First-principles data

adsorbate-free Mo(110), O atom (in C4O4W; bonded to C, and to 2 Mo of the surface) of the adsorbed product of the step W(CO)5* → W(CO)4* + CO* (earlier: W(CO)6 dissociates at its bond to CO), adsorbate coverage of 0.89 per nm²; r2SCAN+rVV10 (remark: the product may have lower forms); bonded O–C distance 1.35 angstrom; shortest adsorbate–surface O–Mo distance 2.11 angstrom; longest O–Mo bond length to the surface 2.32 angstrom; vertical distance above the highest heavy atom of the adsorbate-free surface 1.8 angstrom
amorphous SiO2 with 4.1 OH per nm², O atom (in a molecule with no bond to the surface; bonded to C; accepting an H bond from O) of intact adsorbed CF3COOH, coverage 0.69 per nm²; r2SCAN+rVV10 (remark: one small patch, and a learned potential made the glass; the surface is metastable, as it has a lower form); bonded O–C distance 1.21 angstrom; d(H···A) of the H-bond accepted from O 1.74 angstrom; vertical distance above the highest heavy atom of the adsorbate-free surface -0.5 angstrom
bare Ru(0001), O atom (bonded to C and Si) of intact adsorbed Si(OEt)4, coverage 0.99 per nm²; r2SCAN+rVV10; bonded O–C distance 1.43 angstrom; bonded O–Si distance 1.63 angstrom; vertical distance above the highest heavy atom of the adsorbate-free surface 4.5 angstrom
hydroxylated monoclinic HfO₂(1̄11) surface (2.3 terminal OH/nm², 2.3 bridging OH/nm²), O atom (bonded to C, and to Hf of the surface) of intact adsorbed benzaldehyde, adsorbate coverage of 0.76 per nm²; r2SCAN+rVV10; bonded O–C distance 1.23 angstrom; bond length between adsorbate O and surface Hf 2.28 angstrom; vertical distance above the highest heavy atom of the adsorbate-free surface 0.6 angstrom
4H-carborundum, O–O complex (Oᵢ–Oᵢ), 4H host, defect with charge 0 and Cs point-group symmetry; r2SCAN meta-GGA; shortest O–C bond length at the defect 1.390 angstrom; 2nd shortest d(O–C) at the defect 1.421 angstrom; net μ_spin 0 Bohr magnetons
bare amorphous InGaZnO₄ substrate, O atom (bonded to C, and to Ga of the surface) of intact adsorbed CO2, adsorbate coverage of 0.86 per nm²; r2SCAN+rVV10 (remark: one small patch, and a learned potential made the glass; a bond of the surface opens); bonded O–C distance 1.31 angstrom; bond length between adsorbate O and surface Ga 1.85 angstrom; vertical distance above the highest heavy atom of the adsorbate-free surface -0.2 angstrom